Computed values

1. tetragonal Cs2NaAsBrCl5 (I4mm): r2SCAN-L energy of mixing from Cs2NaAsBr6 and Cs2NaAsCl6 in the Fm-3m structure 3.228 meV/atom